{"formula": "Na2LiSb", "sg": "#194", "xc": "GGA-PBEsol", "elastic constant C33 [GPa]": 48.59, "elastic constant C44 [GPa]": 13.51, "Poisson's ratio (Hill average)": 0.197, "longitudinal speed of sound in a polycrystal [km/s]": 4.048, "transverse speed of sound in a polycrystal [km/s]": 2.486, "elastic Debye temperature [K]": 278.0}